Calculated properties

Q: What does ωB97M-V/SMD//B3LYP-D4 give for the reaction in which H2O2 in water oxidizes the aluminum–arsenic bond of the AlAs model cluster AlCl2(H2O)-AsH2 (3 more waters included explicitly, 1 mol dm⁻³ etchant, oxidation proceeds stepwise) (remark: this method missed its lab check; probably too high, as this functional overestimates saddles with a long O-O bond; includes the metal's uptake of water; the metal may hold too few waters)?
A: The electronic energy of the fourth transition state relative to the separated reactants (As-O forms, Al-As breaks and O-O breaks) is -27.7 kJ/mol.

Q: What does ωB97M-V/SMD//B3LYP-D4 give for the reaction in which H2O2 in water oxidizes the germanium–silicon bond of the SiGe model cluster Ge(SiH3)(OH)2-SiH3 (6 more waters included explicitly, 1 mol dm⁻³ etchant, oxidation proceeds stepwise) (remark: this method missed its lab check)?
A: The electronic energy of the fourth transition state relative to the separated reactants (Ge-O forms, O-O breaks and 2 H transfers) is 17.8 kJ/mol.

Task: estimate the ωB97M-V/SMD//B3LYP-D4 result for H2O2-induced Ge–N bond breaking without O–O dissociation at an oxidized germanium nitride surface in water (cluster model: GeF3-NH2) (3 additional explicit water molecules, 1 M etchant, associative mechanism) (remark: this method missed its lab check).
Answer: electronic energy of the fourth transition state relative to the separated reactants (Ge-O forms) -94.9 kJ/mol, electronic energy of the fourth intermediate relative to the separated reactants (adduct) -138.0 kJ/mol, electronic energy of the fifth transition state relative to the separated reactants (Ge-N breaks and H transfer) -49.2 kJ/mol and electronic energy of the product complex relative to the separated reactants -131.2 kJ/mol

Task: estimate the ωB97M-V/SMD//B3LYP-D4 result for hydrolytic cleavage of the B–N bond of the BN cluster B(NH2)(OH)-NHB(NH2)2 in aqueous solution, aided by H3PO4 (3 additional explicit water molecules, 1 M etchant, associative mechanism) (remark: this method missed its lab check).
Answer: electronic energy of the fourth transition state relative to the separated reactants (B-N breaks) -79.0 kJ/mol and electronic energy of the product complex relative to the separated reactants -136.0 kJ/mol

Task: estimate the ωB97M-V/SMD//B3LYP-D4 result for aqueous Si–N bond breaking in Si(NH2)3–N(SiH3)2 (model cluster for silicon nitride) by H2O2 without breaking H2O2's O–O bond (3 additional explicit water molecules, 1 M etchant, associative mechanism) (remark: this method missed its lab check; no saddle was found, so a constrained structure stands in for it).
Answer: electronic energy of the fourth transition state relative to the separated reactants (Si-N breaks) -18.2 kJ/mol